Simulation summary

Within TASK, Al1 Ga4 P4 Sb1 in Imm2, no. 44 is found to have a computed direct band gap of 1.528 eV.

Within DFT-HSE06, Cd4SnS3Se2 in Imm2 (on the lattice of Pb4SnS3Se2) (remark: doubtful) is found to have a computed direct band gap of 1.739 eV.

Br6 K2 Th1 in P-31m, no. 162 ([11-20] axis strained uniaxially by -2%) was studied in MS0, where its computed direct band gap equals 4.515 eV.

Within DFT-r2SCAN, cubic Ca<sub>2</sub>Sn ([001] axis strained uniaxially by +1%) is found to have a computed direct band gap of 0.937 eV. When unstrained Ca2Sn (PbCl2 type, Pnma) is measured, the band gap is 0.9 eV.